{"formula": "monoclinic Ag3Pt(010) surface", "sg": "C2/m", "case": "5.7 Å film", "xc": "r2SCAN+SOC", "remark": "doubtful: it includes the strain energy of another functional's geometry", "surface energy [J/m2]": 1.30}